At the r2SCAN level, V3TiZr2O2 (Imm2, No. 44) shows a volume per atom of 13.6 A^3/atom. At the PBEsol level, WZrN (Imma, No. 74) (fixed TiWN cell) shows an EPC constant λ of 0.344 and an electron mean free path (EMFP) at 300 K of 8.220 nm. According to LDA, LaMnCoGe2 (I-4m2) has a net spin moment of 0.44 μB/atom. According to EAM (force field), Ti3Ag (Pm-3n) (-2% biaxial strain in the (001) plane) has a lowest ω_opt(Γ) (< 0 if imaginary) of 65.38 cm^-1. At the HSE06+D3(BJ) level, Sb2N4Se3S (Cm) shows a near-Fermi-level density of states (DOS, window half-width ≈ 0.4 eV) of 0.269 states/eV per atom and a mixing enthalpy with respect to C2/m SbN2Se2 and C2/m SbN2S2 of 1.669 meV/atom. According to HSE06, CdZnSn2Bi4 (I-4) (at 4.5 GPa) has a calculated band gap Eg of 0.00 eV. According to r2SCAN, PbCaAg2Br6 (R3, No. 146) has a total (electronic + ionic) dielectric constant of 11.4. At the TASK level, ordered Al0.5Ga0.5As0.25Sb0.75 (Pmm2, No. 25) shows an electron effective mass of 0.14 m_e. At the PBEsol level, BiLi2K (Pmmn, No. 59) shows a volume per atom of 28.3 A^3/atom. At the mBJ level, Zn6SeS5 (P-62m, No. 189) shows a calculated direct gap Eg,dir of 1.861 eV. At the HISS level, ordered Sc0.4In0.2Al0.4N (C2/m, No. 12) (+2% (001) biaxial strain) shows a calculated band gap Eg of 3.53 eV. According to HSE06, CoHf2P (Amm2, No. 38) has a near-Fermi-level density of states (DOS, window half-width ≈ 0.2 eV) of 0.660 states/eV per atom and an average Fermi velocity of 3.408 10⁵ m/s. According to Stillinger-Weber (force field), HgCd5Se4Te2 (P3m1, No. 156) (uniaxial strain ∥ [11-20]: +1.5%) has a lowest ω_opt(Γ) (< 0 if imaginary) of 26.80 cm^-1. According to PBEsol+U, NbGaO4 (I-4, No. 82) (fixed GaVO4 cell) has a calculated band gap Eg of 4.68 eV. According to PBEsol, BeZnSeTe (R3m) (+3% uniaxial strain along [1-100]) has an E_strained − E_unstrained of 5.235 meV/atom and a stress along the uniaxial loading direction (positive for tension) of 2.681 GPa. According to HSE06, Cd2Hg2SSe3 (P3m1) has a lowest ω_opt(Γ) (< 0 if imaginary) of 22.18 cm^-1. According to r2SCAN, Sn2GeC5 (Pm, No. 6) (remark: without LO-TO splitting) has a highest Γ-point phonon frequency of 1745 cm^-1. At the PBEsol level, WHf3N4 (Cmmm, No. 65) shows a volume per atom of 11.0 A^3/atom. At the PBEsol+D3(BJ)-ATM level, vacancy-ordered double perovskite SnCs2Br6 shows a calculated band gap Eg of 1.05 eV. At the AM05 level, In5NP2As2 (R3m, No. 160) (-2.4% (0001) biaxial strain) shows a calculated band gap Eg of 0.00 eV. At the PBEsol+U level, NdCsS2 (P6_3/mmc, No. 194) (-1.5% (0001) biaxial strain) shows a volume per atom of 29.3 A^3/atom. At the PET-OMat-S (machine-learned potential) level, B2 MnPd (Pm-3m) (+1% biaxial strain in the (110) plane) (remark: not the ground state) shows a lowest ω_opt(Γ) (< 0 if imaginary) of 181.0 cm^-1. According to MACE-MPA-0 (machine-learned potential), Cd2CaCs2S4 (C2/m, No. 12) (uniaxial strain ∥ [100]: +2.4%) has an E_strained − E_unstrained of 1.814 meV/atom and a stress along the uniaxial loading direction (positive for tension) of 0.779 GPa. At the r2SCAN level, ordered Ba0.5Sr0.5AgTeF (P4mm, No. 99) (remark: without LO-TO splitting) shows a highest Γ-point phonon frequency of 251 cm^-1.